With DFT-HSE06, we obtain for a neutral Ge_i center in MgVGe (P4/nmm) (24 atoms/cell) a density of states within about 0.4 eV of the Fermi level of 0.207 states/eV per atom.
With DFT-PBEsol, we obtain for an In_Pd center (site 1 of 3) in Sr2Pd4CuSn3 (P-4m2) (1/16 substitution) a density of states within about 0.4 eV of the Fermi level of 0.503 states/eV per atom.
Calculations on a neutral Y_i center in Y3Sc3In2N8 (Pm) (32-atom supercell, elemental reference states) with r2SCAN+D3(BJ)-ATM yield a formation energy of 8.53 eV.
With SevenNet-0 (machine-learned potential), we obtain for Pd5Ag7 (C2/m) (remark: without LO-TO splitting) a highest zone-center phonon frequency of 180 cm⁻¹.
With DFT (LDA), we obtain for the (11-20) surface of RbK3Na2As2 (P3m1) (8.0 Å film) (remark: doubtful) a work function of 2.71 eV.
With PET-OMat-S (machine-learned potential), we obtain for a Ge_Pd center in Pd (1/27 substitution) a substitution energy of -1.67 eV.
Calculations on the Mn2RuSn (110) surface (F-43m) (film thickness 6.4 Å) with DFT-r2SCAN (remark: doubtful: it includes the strain energy of another functional's geometry) yield a surface energy of 1.18 J/m².
With DFT-r2SCAN, we obtain for the NbW (010) surface (Cmmm) (film thickness 6.8 Å) a density of states within about 0.2 eV of the Fermi level of 0.934 states/eV per atom.
Calculations on the AgSbS2 (001) surface (P2/c) (film thickness 5.4 Å) with DFT-PBEsol yield an ionization potential of 5.04 eV.
Calculations on a neutral S interstitial in Cd6SSe2Te3 (P-4m2) (24-atom cell, from the pure elements) with TM (remark: doubtful: it includes the strain energy of another functional's geometry) yield a formation energy of 0.71 eV.
Calculations on a neutral H vacancy (site 2 of 2) in KGeH3 (Pmn21) (40-atom cell) with DFT (LDA) yield a net spin moment of the cell of 1 μB and a largest spin moment on one atom of 0.754 μB.
Calculations on LaFeSi2 (Cmcm) with PBEsol+DMFT yield a largest lasting moment of a d shell in the paramagnet of 0.329 μB, a largest instantaneous moment of a d shell of 1.719 μB and a mass enhancement of the quasiparticles of 1.313.